First-principles data

| Crystal | Functional | Remark | Log10 of the desorption rate constant in s⁻¹ (200 °C) | Log10 of the desorption rate constant in s⁻¹ (300 °C) | Log10 of the desorption rate constant in s⁻¹ (400 °C) |
|---|---|---|---|---|---|
| BH2OC(CH3)(CHC(CH3)(O)) on the (111) surface of molybdenum | detailed balance with unit sticking on r2SCAN+rVV10//rev-vdW-DF2 | the same calculation in rev-vdW-DF2 missed its lab check on binding energies | -19.4 | -12.7 | -8.1 |